Computed values

formula; symmetry; method; remark; mixing energy relative to Ir and Ag in the Fm-3m structure [meV/atom]
AgIr; #123; LDA; doubtful: the cell and its end members may not have kept one structure; 594.5